Relaxed structures from a DFT study of N on O's site near the interface of SiO2 on the polar faces of Al0.25Ga0.75N

They can include metastable forms and reference structures, such as a clean host or a free molecule. Learned potentials proposed many of the starting structures, and made any amorphous part.

A periodic cell (Al20Ga59H6N76O72Si33, charge +2, net moment 1 μB), relaxed in HSE06:
266
Lattice="11.4786 0 0 -0.4415 11.4701 0 0.8757 -0.6175 24.9292" pbc="T T T"
N 2.301 8.825 0.449
N 8.493 7.17 0.496
N 4.627 11.053 0.6
N 9.406 4.149 0.698
N 3.295 5.705 0.732
N 0.164 6.434 0.723
N 5.421 7.923 0.698
N 6.242 4.883 0.758
N 1.886 0.399 0.875
N 10.373 1.123 0.942
N 7.228 1.894 0.88
N 1.036 3.382 0.863
N 10.76 9.553 0.855
N 7.787 10.309 0.86
N 4.136 2.684 0.965
Ga 10.296 7.703 1.234
Ga 4.093 9.291 1.214
Ga 3.748 0.837 1.313
Ga 11.158 4.688 1.347
Ga 8.03 5.398 1.251
Ga 1.925 7.024 1.269
Ga 7.218 8.502 1.31
Al 1.058 10.051 1.282
Ga 6.796 0.075 1.353
Ga 9.015 2.384 1.409
Ga 2.79 3.962 1.431
Al 5.02 6.162 1.378
Al 9.492 10.845 1.44
Al 0.596 1.642 1.458
Ga 5.912 3.159 1.504
N 8.04 5.444 3.249
N 10.278 7.713 3.224
N 4.109 9.221 3.224
N 1.106 9.974 3.209
N 6.779 0.082 3.309
N 3.731 0.847 3.292
N 0.631 1.636 3.327
N 11.175 4.685 3.299
N 5.009 6.212 3.283
N 1.975 7.006 3.267
N 7.165 8.476 3.264
N 9.451 10.786 3.32
N 8.979 2.399 3.358
N 5.914 3.197 3.42
N 2.812 3.99 3.369
Ga 1.955 0.321 3.865
Ga 10.329 1.118 3.919
Ga 4.127 2.647 3.938
Ga 1.036 3.428 3.938
Ga 9.395 4.202 3.917
Al 6.323 4.969 3.91
Al 3.266 5.742 3.902
Ga 0.17 6.476 3.869
Ga 8.517 7.215 3.888
Al 5.426 7.982 3.853
Al 2.39 8.752 3.876
Ga 10.787 9.493 3.855
Ga 7.664 10.268 3.904
Ga 4.578 11.014 3.908
Ga 7.215 1.866 3.962
N 1.943 0.336 5.822
N 6.329 4.967 5.814
N 3.239 5.75 5.814
N 5.42 8.021 5.773
N 2.41 8.735 5.816
N 10.779 9.505 5.822
N 10.325 1.108 5.867
N 7.199 1.836 5.907
N 4.119 2.643 5.886
N 1.001 3.436 5.878
N 9.446 4.207 5.875
N 0.19 6.448 5.87
N 8.529 7.241 5.86
N 7.63 10.306 5.874
N 4.604 11.005 5.884
Ga 8.987 2.39 6.444
Ga 2.787 3.95 6.435
Al 11.188 4.682 6.433
Al 1.941 6.979 6.405
Ga 10.307 7.739 6.443
Al 4.152 9.253 6.43
Ga 1.065 10.031 6.427
Ga 9.434 10.781 6.426
Al 6.77 0.085 6.467
Ga 3.705 0.836 6.46
Ga 0.623 1.616 6.457
Ga 5.901 3.18 6.469
Ga 8.081 5.449 6.49
Ga 5.019 6.244 6.476
Ga 7.174 8.508 6.466
N 11.189 4.653 8.334
N 1.949 6.959 8.33
N 6.771 0.105 8.374
N 3.677 0.878 8.428
N 0.655 1.572 8.415
N 8.987 2.382 8.378
N 5.87 3.221 8.437
N 2.816 3.911 8.381
N 10.282 7.765 8.447
N 7.132 8.485 8.448
N 4.189 9.23 8.353
N 1.073 10.093 8.416
N 9.445 10.769 8.384
N 8.035 5.428 8.462
N 5.074 6.244 8.485
Al 4.123 2.667 8.919
Ga 0.152 6.437 8.86
Ga 2.399 8.771 8.886
Al 1.964 0.369 9.029
Ga 10.318 1.104 8.961
Ga 7.213 1.907 9.001
Ga 1.048 3.379 9.015
Ga 9.419 4.159 8.998
Ga 3.303 5.666 8.999
Ga 8.471 7.222 9.027
Ga 10.794 9.565 9.008
Ga 7.662 10.283 8.98
Ga 4.57 11.041 8.996
Al 6.315 4.94 9.114
Al 5.425 8.005 9.126
N 4.089 2.718 10.764
N 0.189 6.48 10.839
N 2.379 8.697 10.828
N 10.312 1.103 10.877
N 9.443 4.116 10.931
N 7.707 10.285 10.903
N 1.988 0.378 10.989
N 7.268 1.915 10.962
N 0.999 3.313 10.979
N 3.222 5.713 10.991
N 8.513 7.225 11.026
N 4.54 11.022 10.993
N 6.311 4.928 11.094
Al 1.925 6.961 11.097
N 5.361 8.078 11.136
N 10.839 9.551 11.16
Ga 10.311 7.728 11.259
Ga 6.796 0.114 11.488
Ga 3.803 0.989 11.462
Al 0.56 1.537 11.546
Al 9.033 2.363 11.528
Ga 11.214 4.661 11.489
Ga 5.822 3.068 11.561
Ga 2.768 3.888 11.634
Ga 8.138 5.378 11.632
Al 3.965 9.337 11.628
Ga 1.224 10.049 11.587
Ga 9.422 10.838 11.555
Ga 7.21 8.564 11.678
Ga 4.973 6.221 11.792
O 5.087 2.001 13.024
O 2.684 9.736 13.085
O 11.733 0.981 13.175
O 9.364 2.218 13.23
H 2.799 3.807 13.161
O 11.326 5.273 13.224
O 6.932 -0.102 13.255
O 8.647 5.316 13.389
O 7.637 8.928 13.431
O 4.951 6.123 13.625
O 9.085 11.099 13.704
Si 10.316 1.13 13.937
Si 7.515 10.422 14.018
Si 10.032 5.161 14.128
Si 5.205 2.279 14.631
O 3.213 7.726 14.694
Si 2.994 9.316 14.677
O 6.376 3.431 14.773
O 4.388 10.064 14.904
Si 4.108 6.392 14.969
O 3.737 2.727 15.14
O 2.983 5.24 15.224
O 10.056 6.613 15.169
O 10.204 4.077 15.267
O 5.632 1.026 15.541
O 10.622 1.507 15.476
H 10.927 6.869 15.514
O 6.927 10.474 15.531
O 1.163 3.259 15.698
Si 2.707 3.761 15.827
O 7.748 5.609 15.828
O 1.836 9.65 15.757
Si 5.384 10.927 15.845
Si 11.091 2.964 16.04
Si 7.1 4.079 16.068
O 5.025 6.591 16.333
Si 8.799 6.71 16.364
O 8.596 8.302 16.518
O 10.856 9.682 16.572
O 8.158 3.062 16.728
Si 0.92 9.478 17.105
O 5.931 4.301 17.152
O 4.918 10.576 17.337
O 3.001 3.815 17.386
Si 9.439 9.454 17.35
O 10.62 3.075 17.588
O 8.57 10.781 17.627
Si 5.557 5.788 17.671
O 9.443 6.188 17.73
N 0.985 7.863 17.773
Si 9.062 2.982 18.087
O 1.364 10.611 18.183
O 6.926 6.315 18.435
O 4.38 5.648 18.745
Si 3.135 4.597 18.774
O 9.892 8.951 18.817
Si 5.364 -0.465 18.901
O 8.855 1.609 18.872
Si 8.407 5.791 18.944
Si 8.445 0.061 18.98
O 1.813 5.488 19.022
O 4.463 0.869 19.095
O 8.569 4.187 19.066
O 6.88 -0.054 19.19
Si 1.345 7.016 19.277
Si 1.669 -0.355 19.741
O 3.423 3.412 19.804
O 4.443 9.708 19.761
O 2.597 7.8 19.92
O 2.1 1.18 19.978
Si 3.593 1.835 20.084
Si 9.954 9.859 20.183
O 11.177 10.895 20.173
O 8.878 6.532 20.275
O 11.539 6.866 20.262
O 8.65 10.788 20.26
Si 3.254 9.078 20.674
O 2.123 10.228 20.739
Si 10.166 7.13 21.07
O 10.043 8.725 21.302
O 4.36 1.872 21.492
O 5.792 -0.264 22.105
O 3.61 8.61 22.187
Si 5.256 1.153 22.605
O 10.074 6.457 22.558
O 5.363 4.197 23.237
O 6.124 8.629 23.175
O 11.473 4.291 23.295
O 1.553 7.302 23.258
O 6.445 1.938 23.378
O 10.214 1.917 23.395
O 8.785 4.105 23.404
O 2.763 4.689 23.358
O 7.39 6.251 23.407
O 1.554 0.86 23.521
Si 2.71 8.36 23.539
Ga 6.029 10.368 23.539
O 8.212 -0.573 23.592
O 4.668 6.608 23.559
O 8.727 8.323 23.575
O 10.343 10.336 23.644
O 4.134 0.662 23.745
Ga 7.023 3.711 23.733
Ga 1.205 5.559 23.696
Si 8.944 6.737 23.69
O 2.051 9.857 23.663
Si 10.215 3.46 23.808
Ga 11.286 0.583 23.887
Si 4.21 5.068 23.858
Si 6.142 7.229 23.85
Si 2.732 -0.064 24.045
Si 8.871 9.845 24.02
H 8.066 1.248 24.785
H 1.94 2.748 24.768
H 11.579 9.034 24.764
H 5.104 2.104 24.881

A periodic cell (Al20Ga59H6N76O72Si33, charge +1, net moment 2 μB), relaxed in HSE06:
266
Lattice="11.4786 0 0 -0.4415 11.4701 0 0.8757 -0.6175 24.9292" pbc="T T T"
N 2.27 8.824 0.442
N 8.458 7.177 0.505
N 4.593 11.048 0.595
N 9.373 4.15 0.677
N 6.212 4.88 0.745
N 3.265 5.701 0.716
N 0.132 6.435 0.704
N 5.389 7.919 0.69
N 1.004 3.379 0.846
N 10.728 9.553 0.836
N 7.752 10.307 0.837
N 1.846 0.392 0.865
N 10.341 1.124 0.925
N 7.194 1.893 0.867
N 4.103 2.684 0.962
Ga 10.265 7.704 1.233
Ga 4.063 9.286 1.22
Ga 3.712 0.836 1.312
Ga 11.124 4.684 1.336
Ga 7.999 5.395 1.253
Ga 1.894 7.017 1.266
Ga 7.181 8.505 1.317
Al 1.022 10.048 1.286
Ga 6.765 0.076 1.351
Ga 8.98 2.385 1.399
Ga 2.755 3.96 1.427
Al 4.989 6.157 1.376
Al 9.456 10.844 1.428
Al 0.561 1.641 1.455
Ga 5.879 3.158 1.501
N 8.001 5.44 3.234
N 1.94 7.004 3.247
N 10.241 7.711 3.205
N 4.072 9.217 3.215
N 1.069 9.972 3.197
N 6.74 0.082 3.296
N 3.692 0.846 3.282
N 0.595 1.636 3.316
N 8.939 2.401 3.339
N 11.136 4.683 3.276
N 4.973 6.209 3.272
N 7.122 8.477 3.253
N 9.409 10.786 3.298
N 5.875 3.198 3.409
N 2.774 3.991 3.357
Ga 10.745 9.492 3.848
Ga 1.916 0.32 3.868
Ga 10.287 1.118 3.909
Ga 4.089 2.649 3.938
Ga 0.997 3.432 3.935
Ga 9.358 4.203 3.915
Al 6.286 4.968 3.915
Al 3.229 5.741 3.903
Ga 0.132 6.473 3.863
Ga 8.477 7.212 3.881
Al 5.387 7.977 3.858
Al 2.35 8.748 3.874
Ga 7.624 10.267 3.902
Ga 4.539 11.012 3.907
Ga 7.176 1.868 3.959
N 1.901 0.334 5.815
N 10.277 1.111 5.84
N 6.288 4.966 5.808
N 3.198 5.75 5.804
N 0.152 6.445 5.835
N 8.482 7.236 5.828
N 5.378 8.017 5.766
N 2.367 8.73 5.799
N 10.733 9.505 5.795
N 7.153 1.836 5.892
N 4.078 2.645 5.877
N 0.961 3.444 5.864
N 9.405 4.212 5.859
N 7.581 10.302 5.852
N 4.559 11.001 5.871
Ga 0.572 1.624 6.437
Ga 8.943 2.397 6.438
Ga 2.746 3.954 6.443
Al 11.146 4.692 6.437
Al 1.892 6.973 6.407
Ga 10.262 7.729 6.426
Al 4.107 9.245 6.428
Ga 1.016 10.02 6.424
Ga 9.385 10.781 6.411
Al 6.728 0.083 6.46
Ga 3.666 0.838 6.457
Ga 5.86 3.183 6.479
Ga 8.041 5.456 6.503
Ga 4.976 6.239 6.49
Ga 7.139 8.5 6.473
N 11.144 4.665 8.322
N 1.895 6.955 8.315
N 4.141 9.219 8.341
N 9.382 10.775 8.344
N 6.719 0.106 8.353
N 3.635 0.882 8.42
N 0.598 1.587 8.378
N 8.936 2.388 8.357
N 5.827 3.224 8.436
N 2.778 3.915 8.382
N 10.227 7.749 8.368
N 7.099 8.475 8.435
N 1.015 10.079 8.399
N 7.995 5.434 8.455
N 5.025 6.236 8.484
Ga 10.263 1.103 8.937
Al 4.084 2.678 8.931
Ga 0.078 6.459 8.914
Ga 2.35 8.751 8.884
Al 1.897 0.374 8.955
Ga 7.171 1.904 9.003
Ga 0.996 3.395 9.009
Ga 9.377 4.164 9.005
Ga 3.243 5.68 9.021
Ga 10.692 9.52 8.99
Ga 7.608 10.279 8.969
Ga 4.531 11.024 8.986
Al 6.285 4.946 9.133
Ga 8.469 7.226 9.08
Al 5.393 7.998 9.124
N 10.259 1.119 10.841
N 4.054 2.702 10.785
N 11.595 6.492 10.836
N 2.311 8.704 10.844
N 1.909 0.377 10.904
N 7.226 1.907 10.947
N 9.4 4.109 10.922
N 7.635 10.293 10.885
N 0.965 3.316 10.955
N 3.168 5.726 11.011
N 8.494 7.23 11.021
N 10.715 9.56 10.98
N 4.491 11.004 10.978
N 6.281 4.929 11.105
N 5.323 8.069 11.098
Al 1.834 6.956 11.16
Ga 3.713 0.941 11.324
Ga 1.034 10.041 11.289
Ga 6.743 0.117 11.503
Al 0.503 1.555 11.5
Al 8.987 2.369 11.525
Ga 11.168 4.677 11.5
Ga 9.368 10.84 11.488
Ga 5.802 3.075 11.587
Ga 2.716 3.886 11.648
Ga 7.187 8.539 11.649
Ga 8.135 5.406 11.673
Ga 10.279 7.729 11.701
Al 3.938 9.303 11.659
Ga 4.942 6.229 11.78
O 11.721 0.991 13.126
O 5.21 2.093 13.083
O 9.304 2.155 13.219
H 2.783 3.778 13.173
O 11.399 5.162 13.233
H 10.524 7.878 13.213
O 3 9.511 13.184
O 6.909 -0.117 13.267
O 8.72 5.304 13.389
O 7.562 8.911 13.412
O 4.922 6.229 13.62
O 9.098 11.06 13.635
Si 10.306 1.105 13.897
Si 7.533 10.407 13.98
Si 10.114 5.252 14.184
Si 5.317 2.309 14.68
Si 3.181 9.258 14.774
O 6.447 3.481 14.881
Si 4.209 6.356 15.05
O 3.305 7.701 15.101
O 4.503 10.064 15.125
O 3.821 2.669 15.2
O 10.227 4.01 15.215
O 10.158 6.552 15.202
O 3.098 5.184 15.264
O 10.66 1.456 15.438
O 7.075 10.51 15.536
O 5.767 1.056 15.591
O 1.229 3.201 15.662
O 1.911 9.712 15.742
Si 2.762 3.707 15.823
Si 5.556 10.973 15.922
Si 11.135 2.935 15.971
O 7.869 5.544 16.008
Si 7.228 4.034 16.18
Si 9.041 6.65 16.344
O 5.223 6.462 16.35
O 8.71 8.247 16.588
O 10.891 9.777 16.583
O 8.25 2.945 16.797
Si 0.955 9.663 17.014
O 6.079 4.202 17.318
O 3.009 3.772 17.405
Si 9.487 9.422 17.384
O 5.203 10.654 17.456
O 10.742 3.022 17.555
Si 5.718 5.723 17.723
O 8.574 10.705 17.74
O 9.594 6.205 17.805
N 1.069 8.026 17.966
Si 9.209 2.93 18.111
O 1.427 10.621 18.215
O 7.029 6.264 18.559
Si 3.245 4.586 18.744
O 4.456 5.657 18.728
O 10.09 8.968 18.834
O 9.057 1.567 18.949
Si 5.52 -0.414 19.004
O 1.917 5.502 19.02
Si 8.542 5.759 18.961
Si 8.551 0.052 19.088
O 8.736 4.153 19.083
O 4.545 0.874 19.155
O 6.995 0.047 19.417
Si 1.456 6.951 19.463
Si 1.748 -0.299 19.774
O 3.53 3.444 19.82
O 4.563 9.722 19.806
O 2.156 1.242 19.947
O 2.65 7.879 19.953
Si 3.661 1.867 20.098
Si 10.084 9.839 20.223
O 11.281 10.908 20.242
O 8.989 6.493 20.323
O 8.764 10.73 20.34
O 11.65 6.787 20.39
Si 3.362 9.15 20.725
O 2.249 10.313 20.748
Si 10.235 7.093 21.144
O 10.196 8.693 21.328
O 4.356 1.894 21.537
O 5.744 -0.278 22.127
O 3.638 8.63 22.226
Si 5.238 1.147 22.637
O 10.111 6.449 22.634
O 5.344 4.186 23.228
O 1.566 7.287 23.219
O 6.126 8.62 23.166
O 11.466 4.266 23.278
O 2.745 4.689 23.332
O 6.433 1.925 23.399
O 10.188 1.913 23.372
O 8.763 4.096 23.377
O 7.382 6.251 23.407
O 1.526 0.849 23.494
O 4.656 6.599 23.542
O 8.722 8.328 23.536
O 8.179 -0.575 23.57
Si 2.696 8.36 23.554
O 2.022 9.853 23.64
O 10.311 10.343 23.622
Ga 6 10.352 23.555
Ga 7.005 3.709 23.733
Ga 1.184 5.551 23.693
Si 8.928 6.746 23.71
O 4.102 0.661 23.76
Si 10.191 3.455 23.791
Si 4.191 5.061 23.847
Si 6.126 7.222 23.848
Ga 11.258 0.586 23.88
Si 2.698 -0.07 24.041
Si 8.841 9.847 24.002
H 11.549 9.035 24.747
H 8.025 1.247 24.773
H 1.91 2.743 24.752
H 5.07 2.109 24.88
